DFT results

compound	space group	method	volume [Å³/atom]
Hg$_3$Zn$_5$S$_7$Se	P3m1, no. 156	r2SCAN	22.3